DFT results

PBEsol gives B diffusion along the Σ3(111)[1-10] symmetric tilt GB in fcc Ir (remark: the same calculation in r2SCAN missed its lab check) a substitutional boron energy relative to the most stable boron state there of 0.66 eV and a ΔE(B_i) relative to the most stable B state there of 0.00 eV.
HSE06 on r²SCAN geometries predicts that a Zn atom (bonded to 4 O at 1.93 to 2.04 Å) in amorphous oxide of Ga and Zn in the atomic ratio 1:5 (defect-free, quenched sample 6) (remark: such values missed their lab check; a learned potential made the glass) has a zinc-67 quadrupolar coupling C_Q of 20.9 MHz.
transition-state theory on HSE06-D3(BJ)//r²SCAN+rVV10 with a ωB97M-V cluster correction gives the reaction O-TiBr3* + H2O → O-TiBr2(OH)* + HBr (co-reactant's ligand exchange; following O-H* + TiBr4 → O-TiBr3* + HBr; the grafted Ti is bonded to one O of the surface) on low-cristobalite SiO2(101) carrying 4.9 single (Q³) SiOH groups per 100 Å² (1.63 nm² cell) (remark: r2SCAN+rVV10 missed its lab check on barriers) a lg(r/s⁻¹) per vacant site for reaction from the gas phase at 200 °C and 1 Torr of 0.9, a lg(r/s⁻¹) per vacant site for reaction from the gas phase at 300 °C and 1 Torr of 0.8, a lg(r/s⁻¹) per vacant site for reaction from the gas phase at 400 °C and 1 Torr of 0.7, a log10 surface reaction rate constant (s⁻¹, from the adsorbed state, 100 °C) of -0.3, a log10 surface reaction rate constant (s⁻¹, from the adsorbed state, 200 °C) of 2.3 and a log10 surface reaction rate constant (s⁻¹, from the adsorbed state, 300 °C) of 4.0.
PBEsol on rescaled r²SCAN geometries gives the C-P pair (interstitial C and P on Mo's site) in Mo (Im-3m) (108-site supercell) (remark: not checked against measurements; the interaction reaches far, so further shells and periodic images may matter) a binding energy (most stable structure identified, positive for attraction and negative for repulsion) of 0.885 eV.
PBEsol gives beryllium- and hafnium-codoped wurtzite AlN, with 12.5% and 12.5% of cation sites occupied, respectively (stress-free, one quasi-random Al36Be6Hf6N48 cell, uniform polarization reversal through the layered hexagonal structure) (remark: the same calculation in r2SCAN+rVV10 missed its lab check; real films switch at far lower fields) an intrinsic coercive field from max. dE/dP along the path, forward switching of 16.6 MV/cm and an Ec (intrinsic, max. path slope, backward) of 16.8 MV/cm.
PW6B95-D3(BJ)//ωB97X-D3(BJ) gives the complex of VOCl2 with SiCl4 produced in the gas-phase abstraction reaction between VOCl3 and SiCl3 (doublet) (remark: not checked against measurements) a ΔH(298 K) relative to separated reactants of -196.2 kJ/mol.
PBEsol predicts that a platinum adatom on zirconium (0001) (remark: the same calculation in r2SCAN+rVV10 missed its lab check on barriers) has a lowest-barrier direction's hop activation energy of 0.335 eV.
rev-vdW-DF2 on r²SCAN+rVV10 geometries gives one Xe atom in GeS2 in non-crystalline form (remark: not checked against measurements; a learned potential made the glass; in some cells the barrier is only a lower bound for its path, or the top is approximate, as no saddle converged) a median activation energy of permeability for 5 model cells (peak of the lowest-barrier path across the glass, gas-phase reference) of 0.86 eV and an energy barrier for diffusion along the easiest path through the glass (highest point minus lowest-energy site, median of 5 supercells) of 1.03 eV.
transition-state theory on r²SCAN+rVV10 predicts that one Co adatom on the Cu(110) surface biaxially compressed by 1.5% (remark: not checked against measurements) has a Γ_hop per path in the second easiest direction at 25 °C of 2.5e-12 s⁻¹, a Γ_hop per path in the second easiest direction at 100 °C of 1.9e-07 s⁻¹, a Γ_hop per path in the second easiest direction at 250 °C of 0.068 s⁻¹ and a Γ_hop per path in the second easiest direction at 400 °C of 82 s⁻¹.
RPBE at r²SCAN's lattice gives a boron substitutional on silicon complexed with a phosphorus substitutional on silicon in 3C-silicon carbide (3C polytype, charge 0, Cs symmetry, local vibrational mode: the 2nd highest of 4, mostly of atoms other than the defect's P and B, in a phonon gap) (remark: its lab check passed, but had no case like this) a harm. freq. of 715 cm-1.
PBE0-D3(BJ)/SMD//B3LYP-D4 predicts that the aqueous cleavage of the Si-O bond of Si(CH3)(OH)2-OSiH3 (a cluster model of a low-k organosilicate) by HF (2 further explicit waters, etchant at 1 mol/L, associative path) (remark: this method missed its lab check; the change with temperature is unreliable) has a log10 k (Eyring, per bond, k in s⁻¹, 80 °C, 1 M etchant) of 1.0.
ωB97X-D3(BJ) gives the gas-phase addition of Si2H6 to Nb((CH3)3CN)(N(CH3)2)3 to give Nb(SiH3NC(CH3)3)(N(CH3)2)3(SiH3) (with Si2H6 as the second reactant) an entropy of the singlet transition state relative to the separated reactants at 298 K and 1 bar of -208.1 J/(mol K) and a ZPE correction to the singlet barrier height measured from the isolated reactants of 12.5 kJ/mol.
ωB97X-D3(BJ) predicts that the gas-phase oxidative addition Cu(hfac) + CH3CH2I → Cu(C2H5)(hfac)I (hfac: hexafluoroacetylacetonate) has an entropy of the singlet transition state relative to the separated reactants at 298 K and 1 bar of -173.1 J/(mol K) and a ZPE correction to the singlet barrier height measured from the isolated reactants of -0.2 kJ/mol.
HSE06+D3(BJ) gives the hydrogen interstitial (H_i) in the vicinity of the monolayer MoS2/a-Al2O3 interface (0.4 Å into the monolayer MoS2 from interface 1, bonded to 1 O at charge +1, bonded to 1 S at charge -1) (remark: one site in one model) a net magnetic moment (spin only) in charge state 0 of 1 Bohr magnetons, a length of the shortest bond formed by the H atom, with S, charge state 0 of 1.379 Å, an IAO partial charge on H (charge state 0) of 0.13 e and a Hirshfeld spin moment of the Mo atom carrying the most spin, charge state 0 of 0.68 Bohr magnetons.
detailed balance with unit sticking on rev-vdW-DF2 predicts that SiI3OCH3 adsorbed on Si-terminated ZrSi2(021) (c < a < b) (remark: this method missed its lab check on binding energies) has a log10 of the desorption rate constant in s⁻¹ at 200 °C of 9.4, a log10 of the desorption rate constant in s⁻¹ at 300 °C of 10.8 and a log10 of the desorption rate constant in s⁻¹ at 400 °C of 11.8.
HSE06 gives Mn on Si's site in zinc-blende SiGe (F-43m) (an ordered alloy, charge -2, spin 5/2, about Td symmetry, nucleus: Ge with 4 Si at 2.39 to 2.41 Å, 6.06 Å from the atom with the most spin, mean of 12 alike) (remark: the isotropic part lacks core polarization) an isotropic component of the germanium-73 hyperfine tensor of -0.91 MHz and a ⁷³Ge anisotropic hf coupling A_aniso (A∥ = A_iso + 2A_aniso) of -0.09 MHz.
r²SCAN on HSE06 geometries predicts that a lanthanum substitutional on zirconium complexed with a vacant oxygen site in HZO (No. 7) (polar orthorhombic phase, Hf and Zr in alternate (001) planes, charge 0, spin 1/2, on the O site with 1 Hf and 2 Zr at a mean 2.11 Å, about C1 symmetry, nucleus: O with 2 Hf at 2.05 to 2.13 Å and 1 Zr at 2.17 Å, 2.13 Å from the atom with the most spin) has a CQ(¹⁷O) of 2.19 MHz and a Voronoi atomic spin population ρ of 0.033 electrons.
r²SCAN+rVV10 on rev-vdW-DF2 geometries predicts that an ordered monolayer of the phosphonic acid C6H6F9O3P (R-PO(OH)2 → RPO3H* + ½ H2, R = 1H,1H,2H,2H-perfluorohexyl) on pristine Ta(110) (3.72 molecules per nm², 2 per cell) (remark: this kind of calculation missed its lab check; such changes were mostly too negative) has a work function difference (coated minus uncoated) of -0.57 eV.
PBEsol predicts that a nitrogen substitutional on carbon complexed with a vacant carbon site in B1 tantalum carbide (in the lowest form on its migration path) (remark: a rival form or path lies close; not checked against measurements) has a relaxation volume ΔV_rel of -2.5 Å3.
r²SCAN on r²SCAN+rVV10 geometries predicts that reacted Si2Cl6 (split into Cl4Si2 (on Al and N) and 2 × Cl (on Al)) on bare (10-10) face of AlN (coverage 1.08 per nm²) (remark: other products may be lower) has an adsorption-induced vacuum level shift ΔE_vac (relative to the surface without adsorbate) of 0.31 eV.
PBEsol on r²SCAN geometries gives Mg migration by the vacancy mechanism in RhSi (Pnma) (on Si's site, paired with a vacancy of Si, axes b < a < c) (remark: the same calculation in r2SCAN missed its lab check) an extrinsic diffusion activation energy (fixed vacancy concentration) of 0.80 eV.
HSE06 predicts that a silicon substitutional on lanthanum complexed with an oxygen interstitial in hexagonal lanthanum oxide (No. 164) (charge 0, spin 1/2, about C1 symmetry, nucleus: La with 8 O at 2.40 to 2.80 Å, 2.79 Å from the atom with the most spin, mean of 2 alike) (remark: this charge is never the stable one; the isotropic part lacks core polarization) has a lanthanum-139 principal hyperfine constant closest to zero of -17.3 MHz, an intermediate-magnitude principal value of the ¹³⁹La hyperfine tensor of -17.8 MHz and a ¹³⁹La A-tensor principal component (largest in magnitude) of -21.9 MHz.
r2SCAN predicts that N diffusion along the coincidence interface of Mo(110) with N-terminated TiN(111) (matched at 14:13 surface cells, rotated by 0.8°, TiN strained by 0.2% and -2.7%) (remark: this method missed its lab check; an idealized interface) has an Ea along [-111], with any defect formation energy included of 2.24 eV, an Ea along [1-12], with any defect formation energy included of 2.24 eV, an activation energy in the easiest direction minus the bulk value of 1.44 eV and an Ea,gb(min) − Ea,bulk + ΔE_seg of -0.43 eV.
r²SCAN+rVV10 predicts that the reaction O-H* + ZnEt2 → O-ZnEt* + C2H6 (first ligand exchange) on amorphous Al2O3 with 7.2 OH per nm² (1.11 nm² cell) (remark: one patch of a glass that a learned potential made) has a change in activation energy on including ZPE, with the adsorbed state as the initial state of -0.11 eV, a difference in zero-point energy between the transition state and the separated reactants of -0.10 eV, a zero-point energy correction to the adsorption energy before reaction of 0.01 eV and a ΔZPE of reaction (separated reactants → separated products) of 0.01 eV.
LAK on r²SCAN geometries gives a Zn atom (neighbours O at 1.90, 1.93 and 2.01 Å; H at 1.82 Å; nearest metal Zn at 2.85 Å; 1.82 Å from the defect) at an O vacancy holding one H (charge +1; as H on metal; the missing O was bonded to 2 In and 2 Zn; nearest metals Zn at 2.0 Å, In at 2.2 Å, Zn at 2.3 Å, In at 2.4 Å and In at 2.8 Å) in amorphous In-Zn oxide (In:Zn = 1:5) (remark: such values missed their lab check; a learned potential made the glass) a zinc-67 quadrupolar coupling C_Q of -26.1 MHz and a ηQ of 0.48.
r2SCAN predicts that an In atom (neighbours O at 2.09, 2.13, 2.14 and 2.19 Å; H at 1.95 Å; nearest metal In at 3.15 Å; 1.95 Å from the defect) at an O vacancy holding two H (charge +2; as one H on metal and a hydroxyl; the missing O was bonded to 3 In and 1 Zn; nearest metals In at 2.1 Å, In at 2.3 Å, Zn at 2.3 Å, In at 2.6 Å and Ga at 3.3 Å) in amorphous In-Ga-Zn-O (In:Ga:Zn = 4:1:1) (remark: such values missed their lab check, which had only other elements; a learned potential made the glass) has a nuclear quadrupole interaction constant C_Q(¹¹⁵In) of 285 MHz and a ηQ of 0.42.
HSE06 on r²SCAN geometries predicts that an O atom (bonded to 2 Ga and 1 Zn; 2.69 Å from the defect) at an O vacancy (charge 0; the missing O was bonded to 2 Ga and 1 Zn; nearest metals Ga at 1.4 Å, Zn at 1.7 Å, Ga at 1.8 Å, Zn at 3.3 Å and Ga at 3.5 Å) in amorphous oxide of Ga and Zn in the atomic ratio 2:1 (remark: such values missed their lab check; a learned potential made the glass) has a ¹⁷O quadrupolar coupling constant C_Q of 5.28 MHz.
HISS predicts that near-interface O_As in an Al2O3/In0.5Ga0.5As(001) stack with an As-terminated In0.5Ga0.5As surface (4.4 Å into the In0.5Ga0.5As from interface 1, the upper As-terminated (001) face of In0.5Ga0.5As against Al2O3, at a site bonded to 2 Ga + 2 In) (remark: one site in one model; a metastable level in HSE06; includes a wider rearrangement of the stack; the same calculation in HSE06 missed its lab check) has an E(0/-1) − EV, with EV of In0.5Ga0.5As of 0.40 eV.
r2SCAN predicts that a Ga atom (bonded to 5 O; to 4 O without the defect; 3.33 Å from the defect) at an O vacancy (charge +2; the missing O was bonded to 3 In; nearest metals In at 1.8 Å, In at 2.1 Å, In at 2.5 Å, In at 3.3 Å and Ga at 3.3 Å) in amorphous In-Ga oxide (In:Ga = 2:1) (remark: such values missed their lab check; a learned potential made the glass; includes a lasting rearrangement of the glass) has a ⁷¹Ga quadrupolar coupling constant C_Q of -15.1 MHz and a ηQ of 0.69.
r²SCAN+rVV10 gives a free-standing (110) film of 6 cation layers cut from rutile (P42/mnm) TiO2 (2×1 cell, bare, doped with 2 Lu for Ti and 1 O vacancy per 38 Å² cell, dopants in the outermost cation layer) (remark: not checked against measurements) an average effective coordination number (ECN) of lutetium atoms of 6.2, a mean lutetium bond length ⟨d⟩ of 2.244 Å, a mean Lu Bader charge of 2.15 e, a distance between the two closest Lu atoms of 3.16 Å, a shortest Lu–V_O distance of 1.46 Å and an average bond vector change in regions remote from the dopants of 0.03 Å.
rev-vdW-DF2 gives CH3C(CH)NH2 adsorbed on Al/Cu-terminated θ-CuAl2 (101) slab (remark: this method missed its lab check) a formation energy referenced to gas-phase CH4, NH3 and H2 of 2.49 eV.
r²SCAN+rVV10 predicts that a copper interstitial in orthorhombic antimony selenide has a shortest Cu–Se bond length, q = +3 of 2.32 Å, a shortest Cu–Se bond length, q = +1 of 2.36 Å and a shortest Cu–Se bond length, q = -1 of 2.30 Å.